HSE06+D3 gives triclinic C14H16Cl2N2O6 (space group P-1, triclinic) (under 0.5 GPa) a calculated smallest direct gap of 2.537 eV.
SOGGA predicts that tetragonal Nb3W4Mo (space group I4/mmm, tetragonal) has a volume of 16.1 Å³/atom.
LDA predicts that tetragonal TiMnPtZn (space group I-4m2, tetragonal) (remark: doubtful: it includes the strain energy of another functional's geometry) has a formation energy of -0.38 eV/atom.
PET-MAD-S 1.6+D3(BJ) (machine-learned potential) predicts that monoclinic GeBiSe (space group C2/m, monoclinic) has a bulk modulus of 21 GPa.
PET-OMAD-S (machine-learned potential) predicts that LiCdBN2 (space group I-4m2) has a shear modulus (Hill average) of 17.10 GPa, a Young's modulus (Hill average) of 47.85 GPa, an elastic constant C11 of 105.1 GPa, an elastic constant C12 of 52.76 GPa, an elastic constant C13 of 67.99 GPa and an elastic constant C33 of 135.6 GPa.
r²SCAN-L predicts that hexagonal YPd2Al (space group P6_3/mmc, hexagonal) (+2% biaxial strain parallel to (0001)) has a volume of 19.2 Å³/atom.
r²SCAN predicts that rhombohedral BaSrTl2I6 (space group R3, rhombohedral) ([0001] axis strained uniaxially by +1.5%) has a volume of 50.5 Å³/atom.
PBEsol gives monoclinic Cu2Sc2SiGeSe8 (space group C2, monoclinic) a mean electron effective mass of 1.06 m_e.
HSE06 predicts that tetragonal Co3Ag3Sn2 (space group P-4m2, tetragonal) (remark: doubtful: it includes the strain energy of another functional's geometry) has a formation energy of 0.14 eV/atom.
r²SCAN gives tetragonal BaCu2P2 (space group P4/nmm, tetragonal) (+3% biaxial strain parallel to (001)) a volume of 18.9 Å³/atom.
HSE06 predicts that trigonal CoAu3Sn4 (space group P-3m1, trigonal) (remark: without LO-TO splitting) has a highest zone-center phonon frequency of 237 cm-1.
rev-vdW-DF2 gives NbOI3 (space group C2) a calculated smallest direct gap of 0.710 eV.